- BiSbS3 (R3m): PBE+D3(BJ) formation energy per atom -0.41 eV/atom
- ordered Al0.5Ga0.5P (P-4m2): GGA-PBE mean atomic volume 20.9 A^3/atom
- BaAu2PbO4 (010) (C2/m), 5.7 Å thick: PW91 (remark: doubtful: it includes the strain energy of another functional's geometry) surface formation energy 0.48 J m-2
- W2MoS5Se (Cm), free-standing 2D crystal, 2-layer stack: HSE06@PBE (remark: doubtful) electron affinity χ 3.82 eV
- Sr2Ta2O7 (Fd-3m): GGA-PBE lattice parameter a 10.72 Å
- ZrNbO4 (P-4m2): SCAN (remark: doubtful) electronic DOS in a window of about ±0.4 eV centered on the Fermi energy 0.502 states/eV per atom
- TiTa2VO8 (P2/m): r2SCAN meta-GGA net magnetic moment μ 0.24 μB/atom
- Cr2PAs (Pmn21), (100) surface, 4.7 Å film: GGA-PBEsol (remark: doubtful) mean NN distance 2.209 Å, height difference between the highest and lowest nuclei in the film 3.475 Å, shortest interatomic distance 2.074 Å
- TaPO5 (C2/c), Sn-for-P substitution (SnP), 1/4 substitution: mBJ (remark: doubtful) computed largest spacing between adjacent energy levels near the Fermi level 4.090 eV
- Co3Cu (Pm-3m): GGA-PBE electronic DOS in a window of about ±0.2 eV centered on the Fermi energy 1.120 states/eV per atom, avg. Fermi velocity vF 2.930 10⁵ m/s, spin polarization around the Fermi energy -73.32 %, maximum local spin moment 1.709 μB
- TiNbAl6 (C2/m), neutral Al vacancy (next to 8 Al, 1 Nb and 3 Ti), 24-atom cell, from the pure elements: PW91 (remark: doubtful: it includes the strain energy of another functional's geometry) defect formation energy 2.56 eV
- 2H-Si0.5Ge0.5 (11-20), film thickness: 3.9 Å, termination: H: GGA-PBEsol ionization potential (IP) 5.52 eV